Relaxed structures from a DFT study of interstitial In near the interface of amorphous HfO2 on amorphous InGaZn4O7

They can include metastable forms and reference structures, such as a clean host or a free molecule. Learned potentials proposed many of the starting structures, and made any amorphous part.

A periodic cell (Ga22Hf80In23O314Zn88, charge +1), relaxed in HSE06:
527
Lattice="11 11 0 -11 11 0 0 0 26.5684" pbc="T T T"
O -6.599 8.591 0.086
O 4.318 8.692 0.17
O 2.95 6.508 0.629
O -0.055 7.104 0.553
O 2.953 17.457 0.63
O -0.028 18.129 0.57
In 1.46 2.559 0.831
O -4.229 8.957 0.908
O 6.739 8.96 0.932
O -1.29 9.481 0.911
In 1.463 13.514 0.858
O -1.305 20.506 0.917
Zn 0.118 21.822 1.047
Zn -3.659 7.096 1.109
Zn 0.132 10.797 1.074
Zn -3.68 18.091 1.146
O -4.838 5.548 1.316
O -9.125 9.989 1.297
O 1.307 4.513 1.432
Zn -8.139 8.372 1.383
Zn -5.073 12.769 1.412
Zn 5.898 12.803 1.439
O -4.828 16.531 1.415
Zn 2.809 8.375 1.461
O 1.835 9.989 1.512
O -5.834 10.963 1.492
O 5.148 10.996 1.546
O 1.27 15.476 1.463
In -3.019 10.492 1.579
In 7.954 10.495 1.604
O -0.146 1.601 2.018
Zn 4.405 6.055 1.963
O -0.135 12.587 2.036
Zn 4.41 17.021 1.96
Zn -7.689 11.077 2.093
Zn -0.833 7.904 2.192
Zn 3.301 11.073 2.187
Zn -0.836 18.918 2.201
O -3.171 12.415 2.292
O 7.803 12.423 2.32
O -8.385 12.872 2.437
Zn 5.503 9.141 2.523
Zn -5.477 9.157 2.491
O 2.621 12.883 2.481
O -5.581 14.172 2.61
O 5.383 14.249 2.584
O -2.115 4.116 2.691
Zn -4.091 4.375 2.707
O -2.105 15.112 2.71
Ga -1.711 2.356 2.777
O -2.578 7.232 2.788
O -6.794 7.822 2.835
Ga -1.698 13.354 2.779
Zn -4.087 15.335 2.754
O -2.569 18.244 2.809
O 4.191 7.813 2.89
Zn 1.473 5.181 3.188
Zn 1.467 16.173 3.211
O 3.454 5.409 3.599
O -3.973 9.949 3.574
O 7.03 9.939 3.587
O 3.448 16.437 3.613
Zn 0.983 1.846 3.702
O 0.109 6.502 3.664
Zn 0.985 12.854 3.733
In -7.27 14.207 3.712
In 3.734 14.221 3.745
O 0.112 17.502 3.675
O -0.753 9.162 3.934
O -0.73 20.172 3.931
O -7.041 10.586 3.965
O 3.971 10.584 4.031
In -1.962 5.695 4.126
In -1.959 16.696 4.138
O 1.718 3.528 4.407
Zn -2.799 8.661 4.415
Zn 8.207 8.662 4.436
Zn -5.247 11.234 4.382
Zn 5.77 11.211 4.414
O 1.729 14.54 4.442
O -1.044 1.875 4.509
O -1.041 12.875 4.514
O -3.913 4.877 4.628
Ga 3.6 7.028 4.617
O 2.175 8.35 4.601
Ga 3.629 18.08 4.561
O 2.186 19.356 4.592
Zn -0.862 10.939 4.723
Zn 10.133 10.941 4.733
O -3.899 15.864 4.66
Ga 0.393 7.945 4.784
Ga 0.401 18.945 4.787
O -6.012 13.078 5.047
O 5.016 13.079 5.043
O -9.722 11.316 5.087
O 1.27 11.303 5.101
Ga -8.263 10.043 5.158
Ga 2.724 10.024 5.185
Zn -4.656 14.358 5.51
Zn 6.364 14.366 5.499
O -2.728 7.188 5.671
O -5.951 7.406 5.674
O 5.037 7.38 5.71
O -2.725 18.188 5.684
Zn 1.044 4.68 5.886
O -0.96 4.955 5.86
Zn 1.038 15.679 5.927
O -0.959 15.953 5.871
Zn -1.437 3.057 6.101
Zn -4.486 6.152 6.074
O -2.112 10.429 6.11
O 8.891 10.418 6.118
Zn -1.439 14.058 6.104
Zn -4.481 17.149 6.089
O 2.379 6.081 6.228
O 2.352 17.08 6.307
O 5.996 10.836 6.402
O -4.999 10.866 6.376
Ga 1.188 1.354 6.641
O 0.082 7.93 6.589
O 0.071 18.933 6.585
Zn -5.646 8.995 6.744
Ga 1.191 12.334 6.661
O -3.238 13.426 6.75
O 7.765 13.419 6.745
Zn 5.317 8.953 6.821
Zn -6.336 12.321 6.782
Zn 4.674 12.307 6.775
O 0.469 2.998 6.919
O -7.687 9.541 6.87
O 3.272 9.492 6.902
Ga -3.325 11.518 6.937
Ga 7.67 11.502 6.947
O 0.462 13.976 6.933
O -5.643 15.508 6.908
O 5.364 15.528 6.899
In -1.54 6.559 7.316
Zn -0.837 9.565 7.338
In -1.54 17.561 7.327
O -8.155 12.149 7.414
O 2.86 12.117 7.409
Zn -0.826 20.568 7.367
Zn 3.713 5.326 7.467
Zn 2.012 7.674 7.544
Zn 3.701 16.297 7.487
Zn 1.955 18.628 7.579
O 0.125 0.293 7.708
O 0.131 11.266 7.722
O -3.356 5.522 8
O -3.365 16.53 8.001
O -4.67 8.343 8.351
O 6.29 8.335 8.416
In -4.416 14.676 8.433
In 6.59 14.66 8.421
Ga -8.332 10.466 8.46
Ga 2.674 10.451 8.498
O -5.768 13.043 8.518
O 5.252 13.025 8.509
Zn 0.646 3.904 8.709
O -0.315 5.589 8.735
O -1.64 8.392 8.725
O -3.313 11.261 8.744
Zn 0.646 14.883 8.723
O -0.303 16.579 8.724
O 3.505 6.883 8.775
O 7.699 11.257 8.754
O -1.61 19.396 8.756
O 1.474 20.091 8.838
O 2.604 4.163 8.93
O 1.484 9.073 8.886
O 2.614 15.145 8.905
O 3.491 17.896 8.865
Zn -7.685 13.369 9.214
Zn 3.333 13.356 9.21
Ga 0.262 0.934 9.434
Ga 0.262 11.916 9.447
Zn -6.371 8.358 9.457
In -4.251 6.456 9.61
O 4.2 10.245 9.635
O -6.804 10.258 9.594
Zn -5.253 11.539 9.592
Zn 5.756 11.522 9.611
In -4.253 17.499 9.605
Zn 4.578 8.313 9.651
O -0.298 2.602 9.806
In -3.325 9.347 9.793
In 7.712 9.352 9.821
O -8.942 11.776 9.835
O 2.06 11.789 9.83
O -0.308 13.583 9.815
O 5.362 15.901 10.033
O -5.63 15.942 10.079
In -0.122 8.924 10.225
In -0.057 19.955 10.285
In 3.318 5.558 10.429
O -0.882 10.867 10.37
O 10.135 10.899 10.388
Zn -2.741 12.346 10.424
Zn 8.278 12.361 10.424
O -3.644 14.116 10.399
O 7.389 14.132 10.401
In 3.317 16.507 10.446
Ga -0.721 5.924 10.465
Ga -0.701 16.942 10.453
O -4.941 7.981 10.847
O -2.563 6.114 10.886
O 6.229 8.053 10.921
O -2.547 17.124 10.86
O 4.085 13.107 11.046
O 0.552 18.138 11.048
O 0.471 7.163 11.096
O -4.109 10.988 11.08
O 6.936 11.011 11.101
O -6.954 13.125 11.065
Zn -5.444 14.366 11.366
Zn 5.588 14.354 11.353
O -2.09 8.878 11.472
In -7.66 10.99 11.524
In 3.352 11.022 11.546
O -2.001 19.888 11.49
Zn -2.55 4.266 11.634
O 3.738 7.324 11.597
Zn -2.544 15.262 11.571
O -0.53 4.565 11.713
O -0.55 15.565 11.692
Zn -0.235 2.627 11.761
Zn -0.221 13.631 11.77
O -9.389 9.818 11.938
O 1.607 9.92 11.989
Zn 2.026 8.054 12.103
O 2.32 15.611 12.076
O 3.719 17.897 12.088
O 2.423 4.733 12.159
Zn -1.533 10.614 12.227
Zn 9.456 10.639 12.248
Zn 2.066 18.963 12.156
O -1.908 12.589 12.27
O 9.096 12.615 12.301
Zn 2.718 2.728 12.376
Zn 2.763 13.69 12.414
Zn -2.674 7.388 12.541
Zn -2.716 18.414 12.494
Ga -5.819 7.938 12.56
Ga 5.175 8.031 12.567
O -6.281 9.723 12.571
O 4.756 9.829 12.641
Zn -4.613 10.76 12.926
O 1.029 1.858 12.969
Zn 6.434 10.823 12.953
O 1.027 12.883 12.999
Zn 0.612 16.434 13.036
Zn 0.59 5.488 13.066
O -5.848 14.99 13.215
O 5.171 15.023 13.164
O -4.438 7.029 13.412
O 6.531 7.046 13.395
O -7.266 11.905 13.457
O 3.71 12.006 13.469
O -2.793 15.089 13.5
O -2.784 4.119 13.562
Zn 3.518 16.146 13.605
O 1.484 7.152 13.727
Zn -9.93 10.866 13.69
Zn 1.064 10.899 13.715
Zn 3.486 4.973 13.827
O -4.455 12.597 13.781
O 6.575 12.641 13.803
Ga -2.73 13.259 13.828
Zn -4.464 16.119 13.83
O 1.384 18.123 13.761
O -1.407 6.673 13.871
O -0.775 9.963 13.867
Ga 8.302 13.293 13.872
O -1.482 17.683 13.864
O -0.785 20.989 13.899
Zn -4.48 5.091 13.969
Zn -0.201 8.127 14.301
O -3.831 9.578 14.286
O 7.191 9.592 14.291
Zn -0.26 19.122 14.309
O 2.934 3.136 14.398
O 2.979 14.255 14.424
O -0.046 4.296 14.637
O 4.515 8.148 14.648
Zn -6.903 10.222 14.591
Zn 4.082 10.309 14.596
O -0.048 15.279 14.62
O -6.471 8.19 14.72
Hf -6.207 13.162 14.661
Hf 4.829 13.271 14.667
O -8.8 9.726 14.888
O 2.218 9.756 14.933
Hf 1.105 2.68 15.002
Hf 1.171 13.719 14.995
O -1.714 12.476 15.145
O 9.343 12.556 15.194
Hf -1.697 5.282 15.347
Hf -1.713 16.257 15.274
Hf 2.597 7.719 15.408
Hf -2.239 10.298 15.359
Hf 8.754 10.327 15.393
O 3.116 16.772 15.435
Hf 2.574 18.717 15.401
Hf -4.482 7.84 15.517
Hf 6.52 7.836 15.51
O -3.744 16.852 15.535
O 3.065 5.74 15.555
O -3.714 5.904 15.61
O -10.018 11.842 15.601
O 0.982 11.888 15.622
O -6.207 11.644 16.011
O 4.788 11.722 16.005
O 5.131 14.786 16.041
O 0.657 7.919 16.123
O -2.51 8.333 16.108
O -5.998 14.701 16.086
O -2.797 14.702 16.133
O 0.643 18.966 16.141
O -2.536 19.345 16.131
O -2.785 3.784 16.235
O -0.719 9.987 16.602
O -3.427 11.398 16.583
O 7.565 11.479 16.56
O -0.747 20.997 16.653
O 1.821 3.304 16.816
O 1.853 14.328 16.833
Hf -9.676 10.255 16.86
Hf 1.328 10.28 16.871
O -5.618 6.533 17.011
O 5.432 6.571 17.007
O -5.117 9.062 17.019
O 5.861 9.132 16.961
O -1.159 6.024 17.144
Hf 3.414 15.64 17.102
O -1.17 17.034 17.058
Hf 3.371 4.62 17.238
O -8.089 8.743 17.172
O 2.903 8.73 17.192
Hf -2.243 13.027 17.168
Hf 8.745 13.098 17.22
Hf -4.422 15.582 17.154
Hf -4.391 4.72 17.378
Hf -0.882 8.034 17.447
Hf -0.893 19.041 17.462
Hf -5.146 11.014 17.666
Hf 5.847 11.111 17.659
O -0.742 14.495 18.02
O -0.748 3.503 18.071
O -9.061 11.68 18.087
O 1.947 11.693 18.102
Hf -6.534 7.883 18.183
Hf 4.528 7.975 18.162
O -3.79 13.726 18.242
O -0.846 1.027 18.294
O -0.866 12.014 18.299
O 7.251 13.855 18.328
O 2.987 17.209 18.33
O 3.055 6.219 18.425
Hf 0.895 2.278 18.516
Hf 0.913 13.29 18.524
O 4.889 15.258 18.498
O -3.272 16.565 18.522
O 0.348 9.375 18.639
O -6.018 15.264 18.596
O 0.38 20.342 18.643
O -3.305 5.815 18.753
O -2.216 8.629 18.92
O 4.644 9.973 18.885
O -6.3 9.834 18.962
O 7.475 11.263 19.039
O -2.21 19.69 18.956
O -3.552 11.157 19.051
Hf -1.324 16.136 19.068
O 2.343 3.781 19.181
Hf -1.431 5.098 19.204
O -5.948 12.42 19.208
O 5.11 12.517 19.227
O 2.307 14.783 19.25
O 0.257 17.744 19.23
O 0.352 6.843 19.36
Hf -1.636 10.564 19.575
Hf 9.363 10.643 19.572
O -5.371 7.393 19.831
O 5.682 7.729 19.837
Hf 1.869 5.672 20.144
Hf -6.899 14.094 20.094
Hf 4.187 14.232 20.091
Hf 1.844 16.657 20.079
Hf -3.333 7.655 20.283
Hf -3.839 12.855 20.268
Hf 7.191 12.985 20.33
O -2.467 14.672 20.346
In -4.334 16.16 20.329
O -2.346 3.635 20.383
Hf 1.075 8.749 20.381
Hf 1.052 19.777 20.4
O 0.633 1.977 20.523
Hf 7.693 7.898 20.456
Hf 4.346 10.977 20.549
O 0.582 12.994 20.515
O -8.632 10.279 20.618
O 2.394 10.288 20.625
Hf -6.665 10.88 20.573
O 2.712 18.555 20.621
O -0.04 4.658 20.742
O 2.753 7.541 20.721
O -0.102 15.634 20.702
O -2.047 12.126 20.81
O 8.977 12.139 20.843
O -1.978 17.461 20.811
O -1.999 6.387 20.932
O -0.139 10.321 21.045
O -5.179 14.234 21.138
O 5.893 14.419 21.117
O -0.154 21.333 21.071
O 3.566 4.871 21.224
O -7.681 12.587 21.21
O 3.307 12.662 21.163
O 3.572 16.015 21.192
O -2.641 9.489 21.29
O 8.328 9.583 21.371
O -4.861 11.453 21.428
O 6.138 11.538 21.458
Hf -0.987 2.741 21.574
Hf -1.053 13.753 21.555
Hf -6.307 7.326 21.666
Hf 4.717 7.394 21.75
Hf 1.548 11.728 21.842
O -6.29 9.384 21.906
O 4.737 9.468 21.885
Hf -9.446 11.694 21.892
O -4.282 7.943 22.144
O -0.029 7.948 22.058
O -0.084 18.975 22.067
O 1.436 5.902 22.343
O 6.688 7.969 22.287
O 1.357 16.921 22.285
Hf -0.824 16.907 22.417
Hf -0.774 5.887 22.48
O -5.25 5.865 22.656
Hf -4.374 9.985 22.708
O 7.849 13.534 22.684
O -3.178 13.555 22.699
Hf 6.526 10.098 22.816
O 1.714 3.178 22.932
Hf -1.082 9.833 22.873
Hf 9.893 9.902 22.928
O -0.198 12.199 22.921
O -0.193 1.135 22.965
O 5.491 5.901 23.027
O -9.465 9.717 23.048
O 1.469 9.751 23.049
O 1.705 14.26 22.964
Hf 6.532 15.05 22.985
Hf -4.493 15.085 23.056
Hf 2.931 15.68 23.135
O -0.695 3.934 23.203
Hf 2.949 4.591 23.169
O -0.761 14.973 23.171
O 3.54 18.23 23.341
O -2.712 5.477 23.438
O 3.574 7.568 23.4
O -2.8 16.552 23.377
Hf 1.551 7.703 23.466
O -2.709 10.879 23.541
Hf 1.513 18.684 23.458
O 8.27 10.911 23.603
O -6.391 14.397 23.625
O 4.595 14.48 23.626
O -2.147 8.246 23.777
O -8.654 11.95 23.825
O 2.322 11.989 23.786
O -2.192 19.321 23.867
Hf -3.881 7.056 24.1
Hf 7.08 7.093 24.226
O -5.265 11.575 24.246
O 5.716 11.582 24.246
Hf 0.532 2.462 24.503
O -0.035 6.715 24.483
O -4.911 8.875 24.483
Hf 0.511 13.476 24.487
O -0.063 17.742 24.473
O 5.994 8.896 24.578
Hf -3.252 12.487 24.634
Hf 7.752 12.524 24.698
O 2.508 5.753 24.798
O -0.3 9.726 24.81
O 2.424 16.669 24.843
O -0.241 20.72 24.827
Zn -1.852 4.151 24.9
Hf -6.936 12.849 24.883
Hf 4.016 12.899 24.864
Zn -1.874 15.148 24.893
Hf 1.785 10.44 25.031
O -3.83 14.629 24.985
O 7.175 14.583 24.979
O -1.464 2.119 25.137
Hf -9.169 10.414 25.079
O -1.481 13.117 25.099
O -5.405 6.105 25.245
O 2.051 8.423 25.318
O 2.143 19.385 25.264
O 5.625 6.224 25.51
Hf -7.102 7.132 25.451
Hf 3.93 7.252 25.467
O 2.411 2.943 25.558
O 2.375 13.917 25.596
O 0.02 4.121 25.719
Hf -1.148 8.095 25.66
O -0.033 15.125 25.712
Hf -1.146 19.11 25.681
O -7.32 11.007 25.773
O 3.627 11.054 25.761
O -2.809 6.995 25.91
O -2.774 17.971 25.971
O 0.82 0.929 26.065
Hf -5.421 10.161 26.052
Hf 5.519 10.22 26.118
O 0.787 11.909 26.063
O -3.701 11.371 26.308
O 7.265 11.404 26.347
Zn -5.105 15.419 26.342
Zn 5.897 15.398 26.273
Hf 1.121 5.685 26.36
O -5.876 13.607 26.378
O 5.101 13.594 26.368
Hf 1.077 16.642 26.402
